Computed values

We ran r²SCAN+U on LuNiO3 perovskite [P2_1/c, #14] and found that its rms displacement at 298 K (O, a) is 0.073 Å, its rms displacement at 298 K (O, b) is 0.071 Å and its rms displacement at 298 K (O, c) is 0.074 Å.
We ran r²SCAN+rVV10 on CsYCdTe3 [Cmcm, #63] and found that its rms displacement at 298 K (Cd, a) is 0.128 Å, its rms displacement at 298 K (Cd, b) is 0.154 Å, its rms displacement at 298 K (Cd, c) is 0.117 Å, its rms displacement at 298 K (Te, a) is 0.115 Å, its rms displacement at 298 K (Te, b) is 0.126 Å and its rms displacement at 298 K (Te, c) is 0.115 Å.